Computed values

At the DFT-r2SCAN level, tetragonal Ge3O4 (space group P42/mbc, #135) shows a mean on site force constant (Ge) of 260 N/m and a mean on site force constant (O) of 215 N/m.
At the DFT-r2SCAN level, orthorhombic Ca2MnGaS5 (space group Cmc21, #36) shows a mean on site force constant (Ca) of 73 N/m, a mean on site force constant (Mn) of 128 N/m, a mean on site force constant (Ga) of 190 N/m and a mean on site force constant (S) of 114 N/m.
According to r2SCAN+U, triclinic SrV4O10 (space group P-1, #2) has a mean on site force constant (Sr) of 87 N/m, a mean on site force constant (V) of 535 N/m and a mean on site force constant (O) of 239 N/m.
At the r2SCAN+rVV10 level, stannite-type Cu2ZnSiTe4 shows a mean on site force constant (Cu) of 79 N/m, a mean on site force constant (Zn) of 80 N/m, a mean on site force constant (Si) of 169 N/m and a mean on site force constant (Te) of 137 N/m.
According to DFT-r2SCAN, hexagonal La3CdAlS7 (space group P63, #173) has a mean on site force constant (La) of 106 N/m, a mean on site force constant (Cd) of 85 N/m, a mean on site force constant (Al) of 207 N/m and a mean on site force constant (S) of 106 N/m.
At the DFT-r2SCAN level, orthorhombic Bi2TiO5 (space group Cmc21, #36) shows a mean on site force constant (Bi) of 195 N/m, a mean on site force constant (Ti) of 543 N/m and a mean on site force constant (O) of 174 N/m.
At the r2SCAN+rVV10 level, orthorhombic CsIn7S9 (space group Pmmn, #59) shows a mean on site force constant (Cs) of 24 N/m, a mean on site force constant (In) of 137 N/m and a mean on site force constant (S) of 116 N/m.
According to r2SCAN+rVV10, monoclinic InAsTe3 (space group P21/m, #11) has a mean on site force constant (In) of 73 N/m, a mean on site force constant (As) of 72 N/m and a mean on site force constant (Te) of 75 N/m.
At the DFT-r2SCAN level, orthorhombic Cu2HgSnSe2S2 (space group Fmm2, #42) shows a mean on site force constant (Cu) of 57 N/m, a mean on site force constant (Hg) of 63 N/m, a mean on site force constant (Sn) of 181 N/m, a mean on site force constant (Se) of 124 N/m and a mean on site force constant (S) of 124 N/m.
At the DFT-r2SCAN level, orthorhombic SrSF (space group Cmce, #64) shows a mean on site force constant (Sr) of 103 N/m, a mean on site force constant (S) of 124 N/m and a mean on site force constant (F) of 65 N/m.
At the r2SCAN+rVV10 level, rhombohedral RbSmTe2 (space group R-3m, #166) shows a mean on site force constant (Rb) of 31 N/m, a mean on site force constant (Sm) of 92 N/m and a mean on site force constant (Te) of 73 N/m.
At the DFT-r2SCAN level, IrTaO4 (space group I41md) shows a mean on site force constant (Ir) of 552 N/m, a mean on site force constant (Ta) of 431 N/m and a mean on site force constant (O) of 267 N/m.
At the DFT-r2SCAN level, cubic Ca4P6N12S (space group I-43m, #217) shows a mean on site force constant (Ca) of 126 N/m, a mean on site force constant (P) of 781 N/m, a mean on site force constant (N) of 452 N/m and a mean on site force constant (S) of 98 N/m.
According to r2SCAN+rVV10, monoclinic AgPSe3 (space group C2/m, #12) has a mean on site force constant (Ag) of 33 N/m, a mean on site force constant (P) of 256 N/m and a mean on site force constant (Se) of 116 N/m.
At the r2SCAN+rVV10 level, orthorhombic MgCdTe2 (space group Amm2, #38) shows a mean on site force constant (Mg) of 77 N/m, a mean on site force constant (Cd) of 76 N/m and a mean on site force constant (Te) of 91 N/m.
At the r2SCAN+rVV10 level, monoclinic Ba2P7I (space group P21/m, #11) shows a mean on site force constant (Ba) of 55 N/m, a mean on site force constant (P) of 181 N/m and a mean on site force constant (I) of 47 N/m.